Within r²SCAN, TiSiGe [Pm] is found to have a bulk modulus of 125 GPa. Within MACE-MPA-0 (machine-learned potential), orthorhombic Na2LiBa3SbBi2 [Amm2, orthorhombic] is found to have a bulk modulus of 23 GPa. monoclinic InAlGa2P3As [Pm, monoclinic] was studied in r²SCAN, where its bulk modulus equals 79 GPa. monoclinic Ag5Te2S [C2/c, monoclinic] was studied in PET-OMAD-S (machine-learned potential), where its bulk modulus equals 35 GPa. monoclinic CdMg4ZnO6 (cadmium magnesium zinc oxide) [Cm, monoclinic] was studied in MACE-MPA-0+D3(BJ) (machine-learned potential), where its bulk modulus equals 121 GPa. monoclinic LuPd2Au2 intermetallic [C2/m, monoclinic] was studied in PET-OMat-S (machine-learned potential), where its bulk modulus equals 125 GPa. Within GGA-PBEsol, beta-NaS is found to have a bulk modulus of 28 GPa. monoclinic Sc3Ir2Ga4 intermetallic [C2/m, monoclinic] was studied in PET-MAD-S 1.6 (machine-learned potential), where its bulk modulus equals 118 GPa. Within MACE-MPA-0+D3(BJ) (machine-learned potential), tetragonal AgZnAsO4 [I-4, tetragonal] is found to have a bulk modulus of 47 GPa. orthorhombic FeCo4Pd2Pt3 intermetallic [Pmm2, orthorhombic] was studied in PET-OMat-S (machine-learned potential), where its bulk modulus equals 151 GPa. orthorhombic Ga5SbAs2Se3 [Pmm2, orthorhombic] was studied in GGA-PBEsol, where its bulk modulus equals 44 GPa. Within EAM (force field), W2PdPt5 [C222] is found to have a bulk modulus of 219 GPa. Within r²SCAN, monoclinic Sc2IrNiPt2 intermetallic [C2/m, monoclinic] is found to have a bulk modulus of 197 GPa. Within GGA-PBEsol, La2CuNiRu2Ge4 [C222] is found to have a bulk modulus of 119 GPa. TaNb2 [Cmmm] was studied in GGA-PBEsol, where its bulk modulus equals 191 GPa. monoclinic In4AlGaF12 (indium aluminum gallium fluoride) [C2/m, monoclinic] was studied in PET-MAD-S 1.6 (machine-learned potential), where its bulk modulus equals 62 GPa. Within GGA-PBEsol, Ta2NiPd3Au2 [C222] is found to have a bulk modulus of 231 GPa. Within SevenNet-l3i5 (machine-learned potential), monoclinic Al2Si2O7 [P2_1/c, monoclinic] is found to have a bulk modulus of 131 GPa. tetragonal Pd2CoCuIn8 intermetallic [I4/mmm, tetragonal] was studied in r²SCAN, where its bulk modulus equals 87 GPa. Within GGA-PBEsol, tetragonal TaW2Mo intermetallic [P4mm, tetragonal] is found to have a bulk modulus of 284 GPa. La2Rh2Au [P2/m] was studied in r²SCAN, where its bulk modulus equals 84 GPa. monoclinic Sn2MnTe4 (tin manganese telluride) [C2/m, monoclinic] was studied in MACE-MPA-0 (machine-learned potential), where its bulk modulus equals 30 GPa. Within GGA-PBEsol, hedyphane (Ca2Pb3As3O12Cl) is found to have a bulk modulus of 65 GPa. monoclinic Sc2Ni6Ge (scandium nickel germanide) [C2/m, monoclinic] was studied in SevenNet-0 (machine-learned potential), where its bulk modulus equals 146 GPa.